scalar-relativistic CCSD(T) run on an isolated pair of neutral Zr and Tc atoms, lowest electronic state found, relative to the separate atoms (remark: not checked against measurements) finished: interaction energy (0.3 Å apart) = 10344.8 eV, interaction energy (0.6 Å apart) = 1406.7 eV, interaction energy (0.7 Å apart) = 842.5 eV, interaction energy (0.8 Å apart) = 510.9 eV, interaction energy (0.9 Å apart) = 304.9 eV, interaction energy (1 Å apart) = 180.7 eV
DFT (LDA) run on TiO2 in its rutile form, (111) film at -3% biaxial strain, space group Cm, the ideal rutile cell's axes a ≤ b (remark: not checked against measurements) finished: lattice constant a = 4.455 Å, lattice constant b = 4.455 Å, lattice constant c = 2.933 Å, volume per formula unit = 29.06 Å³, largest deviation of a cell angle from 90° = 2.1 degrees